First-principles data

| Compound | Symmetry | System | Method | Density of states within about 0.2 eV of the Fermi energy [states/eV per atom] | Mean Fermi speed [10⁵ m/s] |
|---|---|---|---|---|---|
| LaHg | Pm-3m | on the lattice of LaZn | rSCAN | 1.238 | 3.986 |